Simulation summary

a search for surface states (r²SCAN+rVV10) run on SrAl2Te4 (I422) finished: calculated portion of the bandgap spanned by surface states = 0.00 eV, calculated extension of filled surface states into the gap from the valence band edge = 0.00 eV, calculated energy depth to which empty surface states extend into the bandgap = 0.00 eV
a search for surface states (r²SCAN) run on Mg5Zn2O7 (R-3m) finished: calculated portion of the bandgap spanned by surface states = 0.45 eV, calculated extension of filled surface states into the gap from the valence band edge = 0.08 eV, calculated energy depth to which empty surface states extend into the bandgap = 0.37 eV
a search for surface states (r²SCAN) run on chalcopyrite CuAlS2 (remark: may differ on a face or cut of like energy) finished: calculated portion of the bandgap spanned by surface states = 0.09 eV, calculated extension of filled surface states into the gap from the valence band edge = 0.00 eV, calculated energy depth to which empty surface states extend into the bandgap = 0.09 eV
a search for surface states (r²SCAN+rVV10) run on AgCuMgSiTe3Se (Pc) finished: calculated portion of the bandgap spanned by surface states = 0.15 eV, calculated extension of filled surface states into the gap from the valence band edge = 0.14 eV, calculated energy depth to which empty surface states extend into the bandgap = 0.01 eV
a search for surface states (r²SCAN+rVV10) run on Tl2In2SeS3 (C2/c) finished: calculated portion of the bandgap spanned by surface states = 0.00 eV, calculated extension of filled surface states into the gap from the valence band edge = 0.00 eV, calculated energy depth to which empty surface states extend into the bandgap = 0.00 eV
a search for surface states (r²SCAN+rVV10) run on Mg2TeSe (P-4m2) (remark: may differ on a face or cut of like energy) finished: calculated portion of the bandgap spanned by surface states = 0.22 eV, calculated extension of filled surface states into the gap from the valence band edge = 0.22 eV, calculated energy depth to which empty surface states extend into the bandgap = 0.00 eV
a search for surface states (r²SCAN) run on chalcopyrite GaAlN2 (remark: may differ on a face or cut of like energy) finished: calculated portion of the bandgap spanned by surface states = 0.68 eV, calculated extension of filled surface states into the gap from the valence band edge = 0.32 eV, calculated energy depth to which empty surface states extend into the bandgap = 0.36 eV
a search for surface states (r²SCAN+rVV10) run on SrCa2Pb4S7 (C2/m) (remark: may differ on a face or cut of like energy) finished: calculated portion of the bandgap spanned by surface states = 0.03 eV, calculated extension of filled surface states into the gap from the valence band edge = 0.00 eV, calculated energy depth to which empty surface states extend into the bandgap = 0.03 eV